Simulation summary

Formula & Case & Method & Remark & Forward energy barrier [eV] \\
\hline
silicon dangling bond with three oxygen back bonds near the interface between SiO2 and Si(001) (model 2) & 2.6 Å into the amorphous SiO2 from interface 1, total charge 0, reaction: Si• + H2 → Si-H + H & r2SCAN & one path at one site in one model; the reactants have a lower arrangement; the same calculation in HSE06 missed its lab check & 0.40 \\